Computed values

HISS gives Nb on Si's site in β-Si3N4 (P63/m) (net spin 0 μB at charge +1 and 1 μB at charge 0) a mass-weighted atomic displacement between the relaxed +1 and 0 charge states of 1.20 amu^½ Å and a largest single-atom relaxation between charge states +1 and 0 of 0.09 Å.